Calculated properties

| crystal | symmetry | theory | result |
|---|---|---|---|
| ZnIn4 | I4/mmm | r²SCAN | Zn 3d electron count per atom (filled states) 10; centre of gravity of the occupied Zn 3d states with respect to the Fermi energy -7.68 eV; In 5s electron count per atom (filled states) 1.3; centre of gravity of the occupied In 5s states with respect to the Fermi energy -4.65 eV; In 5p electron count per atom (filled states) 1.9; centre of gravity of the occupied In 5p states with respect to the Fermi energy -3.70 eV |
| CrMn3P6Te2O24 | P1 | r2SCAN+U | Te 5s electron count per atom (filled states) 1.5; occupied Te 5s band center relative to the valence band maximum -9.83 eV; Te 5p electron count per atom (filled states) 1.8; occupied Te 5p band center relative to the valence band maximum -6.49 eV; O 2p electron count per atom (filled states) 5.0; occupied O 2p band center relative to the valence band maximum -3.98 eV |
| HfPuO3 | Pnma | r2SCAN+U | O 2p electron count per atom (filled states) 4.8; occupied O 2p band center relative to the valence band maximum -6.21 eV |
| TiAlCsO4 | Imm2 | r²SCAN | Cs 5p electron count per atom (filled states) 5.9; occupied Cs 5p band center relative to the valence band maximum -6.57 eV; Al 3p electron count per atom (filled states) 0.7; occupied Al 3p band center relative to the valence band maximum -2.76 eV; Ti 3d electron count per atom (filled states) 2.1; occupied Ti 3d band center relative to the valence band maximum -2.70 eV |
| SnFeF4 | C2/c | r2SCAN+U | Fe 3d electron count per atom (filled states) 6.1; occupied Fe 3d band center relative to the valence band maximum -3.29 eV; Sn 5s electron count per atom (filled states) 1.7; occupied Sn 5s band center relative to the valence band maximum -4.88 eV; Sn 5p electron count per atom (filled states) 0.9; occupied Sn 5p band center relative to the valence band maximum -5.33 eV |
| PrSb5O12 | R-3m | r²SCAN | Pr 5d electron count per atom (filled states) 1.1; occupied Pr 5d band center relative to the valence band maximum -2.51 eV; Sb 5s electron count per atom (filled states) 1.0; occupied Sb 5s band center relative to the valence band maximum -6.42 eV; Sb 5p electron count per atom (filled states) 1.2; occupied Sb 5p band center relative to the valence band maximum -3.80 eV |
| RuThH3 | Cmcm | r²SCAN | H 1s electron count per atom (filled states) 1.0; centre of gravity of the occupied H 1s states with respect to the Fermi energy -6.15 eV |
| HPOCl3AsF6 | Pnma | r2SCAN+rVV10 | H 1s electron count per atom (filled states) 0.3; occupied H 1s band center relative to the valence band maximum -7.71 eV; As 4s electron count per atom (filled states) 0.6; occupied As 4s band center relative to the valence band maximum -8.83 eV; As 4p electron count per atom (filled states) 0.9; occupied As 4p band center relative to the valence band maximum -5.03 eV |
| ScNi2Zn10 | Cmcm | r²SCAN | Sc 3d electron count per atom (filled states) 2.3; centre of gravity of the occupied Sc 3d states with respect to the Fermi energy -1.75 eV; Ni 3d electron count per atom (filled states) 9.1; centre of gravity of the occupied Ni 3d states with respect to the Fermi energy -1.88 eV; Zn 3d electron count per atom (filled states) 10; centre of gravity of the occupied Zn 3d states with respect to the Fermi energy -7.65 eV |
| Hf6BBi2 | P-62m | r²SCAN | Bi 6p electron count per atom (filled states) 3.5; centre of gravity of the occupied Bi 6p states with respect to the Fermi energy -4.08 eV |
| Pt5LaSi2 | Immm | r²SCAN | Si 3p electron count per atom (filled states) 2.8; centre of gravity of the occupied Si 3p states with respect to the Fermi energy -5.10 eV |
| LaPt3Si | I4mm | r²SCAN | Si 3p electron count per atom (filled states) 2.7; centre of gravity of the occupied Si 3p states with respect to the Fermi energy -4.65 eV |
| ZnHg2Mg3Gd3 | P-62m | r²SCAN | Gd 5d electron count per atom (filled states) 2.6; centre of gravity of the occupied Gd 5d states with respect to the Fermi energy -1.66 eV; Gd 4f electron count per atom (filled states) 7.0; centre of gravity of the occupied Gd 4f states with respect to the Fermi energy -5.81 eV; Hg 5d electron count per atom (filled states) 9.8; centre of gravity of the occupied Hg 5d states with respect to the Fermi energy -7.81 eV |
| Zn2RbP3O10 | C2/c | r²SCAN | O 2p electron count per atom (filled states) 5.1; occupied O 2p band center relative to the valence band maximum -2.95 eV |
| GaIn3Ba3 | C2/m | r²SCAN | Ga 4s electron count per atom (filled states) 1.2; centre of gravity of the occupied Ga 4s states with respect to the Fermi energy -6.03 eV; Ga 4p electron count per atom (filled states) 2.6; centre of gravity of the occupied Ga 4p states with respect to the Fermi energy -2.22 eV |
| cobalt antimony sulfide | P213 | r²SCAN | Co 3d electron count per atom (filled states) 7.9; occupied Co 3d band center relative to the valence band maximum -1.33 eV; Sb 5s electron count per atom (filled states) 1.7; occupied Sb 5s band center relative to the valence band maximum -8.94 eV; Sb 5p electron count per atom (filled states) 3.1; occupied Sb 5p band center relative to the valence band maximum -3.29 eV |
| SnP2N4 | Cmm2 | r²SCAN | Sn 5s electron count per atom (filled states) 1.7; occupied Sn 5s band center relative to the valence band maximum -4.46 eV; Sn 5p electron count per atom (filled states) 1.3; occupied Sn 5p band center relative to the valence band maximum -3.23 eV; P 3p electron count per atom (filled states) 1.4; occupied P 3p band center relative to the valence band maximum -7.24 eV |
| AuSeCl7 | P21/c | r2SCAN+rVV10 | Au 5d electron count per atom (filled states) 9.0; occupied Au 5d band center relative to the valence band maximum -3.71 eV; Se 4p electron count per atom (filled states) 3.0; Cl 3p electron count per atom (filled states) 5.3; occupied Cl 3p band center relative to the valence band maximum -2.01 eV |
| ULi4F8 | Pnma | r2SCAN+U | U 6d electron count per atom (filled states) 1.2; occupied U 6d band center relative to the valence band maximum -5.75 eV; U 5f electron count per atom (filled states) 2.6; occupied U 5f band center relative to the valence band maximum -1.08 eV; F 2p electron count per atom (filled states) 5.6; occupied F 2p band center relative to the valence band maximum -4.64 eV |
| Au4Pd3Sc2 | C2/m | r²SCAN | Sc 3d electron count per atom (filled states) 1.8; centre of gravity of the occupied Sc 3d states with respect to the Fermi energy -2.82 eV; Pd 4d electron count per atom (filled states) 9.4; centre of gravity of the occupied Pd 4d states with respect to the Fermi energy -2.78 eV; Au 5d electron count per atom (filled states) 9.7; centre of gravity of the occupied Au 5d states with respect to the Fermi energy -4.78 eV |
| LaPd4ZnAl2 | R-3m | r²SCAN | La 5d electron count per atom (filled states) 2.0; centre of gravity of the occupied La 5d states with respect to the Fermi energy -2.01 eV; La 4f electron count per atom (filled states) 0.2; centre of gravity of the occupied La 4f states with respect to the Fermi energy -1.90 eV; Pd 4d electron count per atom (filled states) 9.4; centre of gravity of the occupied Pd 4d states with respect to the Fermi energy -3.61 eV |
| Cu6YO8Br | Fm-3m | r²SCAN | O 2p electron count per atom (filled states) 5.0; centre of gravity of the occupied O 2p states with respect to the Fermi energy -4.02 eV |
| Ga2SrBaGe2 | P63/mmc | r²SCAN | Ba 5p electron count per atom (filled states) 5.9; centre of gravity of the occupied Ba 5p states with respect to the Fermi energy -13.77 eV; Ga 4s electron count per atom (filled states) 1.2; centre of gravity of the occupied Ga 4s states with respect to the Fermi energy -6.76 eV; Ga 4p electron count per atom (filled states) 2.5; centre of gravity of the occupied Ga 4p states with respect to the Fermi energy -3.11 eV |
| Ti5Nb2Pt | I4/mmm | r²SCAN | Ti 3d electron count per atom (filled states) 2.9; centre of gravity of the occupied Ti 3d states with respect to the Fermi energy -1.30 eV; Nb 4d electron count per atom (filled states) 4.6; centre of gravity of the occupied Nb 4d states with respect to the Fermi energy -1.48 eV; Pt 5d electron count per atom (filled states) 8.8; centre of gravity of the occupied Pt 5d states with respect to the Fermi energy -4.08 eV |
| Ni2BaAs2 | C2/c | r²SCAN | Ba 5p electron count per atom (filled states) 6.0; centre of gravity of the occupied Ba 5p states with respect to the Fermi energy -13.55 eV; Ni 3d electron count per atom (filled states) 8.9; centre of gravity of the occupied Ni 3d states with respect to the Fermi energy -2.10 eV; As 4s electron count per atom (filled states) 1.7; centre of gravity of the occupied As 4s states with respect to the Fermi energy -11.42 eV |
| Rb(UO2)2(C2O4)2(OH)·2H2O | P21/m | r2SCAN+U | H 1s electron count per atom (filled states) 0.3; occupied H 1s band center relative to the valence band maximum -6.30 eV; C 2p electron count per atom (filled states) 1.8; occupied C 2p band center relative to the valence band maximum -6.22 eV; O 2p electron count per atom (filled states) 4.6; occupied O 2p band center relative to the valence band maximum -2.81 eV |
| Na2MnI2Br2 | Cmmm | r2SCAN+U+rVV10 | Mn 3d electron count per atom (filled states) 5.2; occupied Mn 3d band center relative to the valence band maximum -3.83 eV; I 5p electron count per atom (filled states) 5.6; occupied I 5p band center relative to the valence band maximum -1.79 eV; Br 4p electron count per atom (filled states) 5.7; occupied Br 4p band center relative to the valence band maximum -2.41 eV |
| Ga3NiLa3 | C2/m | r²SCAN | Ga 4s electron count per atom (filled states) 1.2; centre of gravity of the occupied Ga 4s states with respect to the Fermi energy -6.03 eV; Ga 4p electron count per atom (filled states) 2.2; centre of gravity of the occupied Ga 4p states with respect to the Fermi energy -1.68 eV |
| GaCd2Pd | P63/mmc | r²SCAN | Ga 4p electron count per atom (filled states) 2.8; centre of gravity of the occupied Ga 4p states with respect to the Fermi energy -3.15 eV |
| In2Y2Ca | P4/mbm | r²SCAN | Y 4d electron count per atom (filled states) 2.0; centre of gravity of the occupied Y 4d states with respect to the Fermi energy -1.44 eV; In 5s electron count per atom (filled states) 1.2; centre of gravity of the occupied In 5s states with respect to the Fermi energy -5.61 eV; In 5p electron count per atom (filled states) 2.7; centre of gravity of the occupied In 5p states with respect to the Fermi energy -1.63 eV |
| GaZrF5 | P21/c | r²SCAN | F 2p electron count per atom (filled states) 5.5; occupied F 2p band center relative to the valence band maximum -4.59 eV |
| HoSF | P4/nmm | r²SCAN | Ho 5d electron count per atom (filled states) 1.5; occupied Ho 5d band center relative to the valence band maximum -4.04 eV; S 3p electron count per atom (filled states) 4.7; occupied S 3p band center relative to the valence band maximum -1.91 eV; F 2p electron count per atom (filled states) 5.6; occupied F 2p band center relative to the valence band maximum -6.05 eV |